| Compound | Symmetry | System | Method | Remark | ΔE_sub [eV] |
|---|---|---|---|---|---|
| HfTaNbC3 | I4mm | Sn_Nb, sublattice concentration 1/5 | PBEsol | - | 5.27 |
| SrGaGeH | P3m1 | Bi substituting for Sr, 1 in 9 | PBEsol+D3 | doubtful: it includes the strain energy of another functional's geometry | 4.07 |
| KBiTe2 | R-3m | P_Te, 1-in-14 doping, with -0.8% equibiaxial strain parallel to (0001) | MACE-MPA-0 (machine-learned potential) | - | 1.38 |
| Bi2Sb2S3Te3 | - | Ge substituting for Sb (site 1 of 2) in a sheet, 1 in 4 | PET-OMat-S (machine-learned potential) | - | 0.36 |
| TiSb2 | I4/mcm | Ga_Sb, sublattice concentration 1/16 | MACE-MPA-0 (machine-learned potential) | - | 0.52 |
| AuLaO2 | P6_3/mmc | Hg_La, sublattice concentration 1/8 | RPBE | doubtful: it includes the strain energy of another functional's geometry | 8.52 |
| ordered Cd0.25Mg0.75O | Amm2 | Ag_Cd, sublattice concentration 1/4 | vdW-DF-C09 | doubtful: it includes the strain energy of another functional's geometry | 3.01 |
| TiGeSi | F222 | Ga_Si, sublattice concentration 1/12 | PBEsol | - | 0.41 |
| Bi2Sb2SeTe5 | Cm | Sn substituting for Bi (site 1 of 2), 1 in 6 | PBE+D3(BJ) | - | 0.06 |
| Nb2C | P-3m1 | N_C, sublattice concentration 1/9 | PET-MAD-S 1.6 (machine-learned potential) | - | -1.06 |
| delta-MoN | P63mc | V substituting for Mo (site 2 of 2), 1 in 16 | PBEsol | - | -1.24 |
| PbSiC2 | P3m1 | Ge substituting for Si (site 3 of 3), 1 in 12 | PBEsol | - | 0.82 |
| CdHgSSe | P3m1 | Sb substituting for Se, 1 in 9 | SevenNet-l3i5 (machine-learned potential) | - | 1.46 |
| ordered Li0.8Na0.2F | I4/mmm | Cd_Li (site 1 of 2), sublattice concentration 1/20 | PBEsol | - | 5.45 |
| ordered Sn0.2Si0.8C | R3m | Ge_Si (site 4 of 4), sublattice concentration 1/16 | PET-MAD-S 1.6 (machine-learned potential) | - | 1.27 |
| ordered GaP0.2As0.8 | Cm | Se_As (site 1 of 4), sublattice concentration 1/20 | PET-OMat-S (machine-learned potential) | - | -0.23 |
| Ti4Al2CN | P-3m1 | Si_Al, sublattice concentration 1/8 | PET-OMAD-S (machine-learned potential) | - | -0.46 |
| TaSiC2 | P6_3mc | N_C (next to 3 Si and 1 Ta), sublattice concentration 1/16 | PBEsol | - | -1.19 |
| HfNbZr2Ti2N6 | Pm | substitutional vanadium on the Zr site (site 1 of 2), sublattice concentration 1/4 | PBEsol | - | 1.69 |
| ordered Zr0.5Ti0.5S2 | P-3m1 | As_S (next to 3 Zr), sublattice concentration 1/16 | PBE+D3(BJ) | - | 2.51 |
| Ca2ZnGe3H2 | Pm | Rb_Ca (site 1 of 2), sublattice concentration 1/8 | PBE | - | 1.85 |
| SnPt2Se6 | P-3m1 | P_Se (site 1 of 3), sublattice concentration 1/24 | r2SCAN+D3(BJ) | - | 0.50 |
| ordered Si0.5Ge0.5 | R-3m | C_Ge, -1% biaxial strain in the (0001) plane (cubic {111}), 1 in 14 substituted | PBE | doubtful: it includes the strain energy of another functional's geometry | 1.22 |
| Li4RhH4 | I4/m | Ir_Rh, sublattice concentration 1/4 | PBE | doubtful: it includes the strain energy of another functional's geometry | 0.00 |